Calculated properties

At the r2SCAN level, recoil-free γ-ray resonance absorption by neptunium-237 in Ba₃Np₂VO₉ in No. 9 shows a site-averaged isomer shift δIS (rel. to NpAl₂) of -24 mm/s.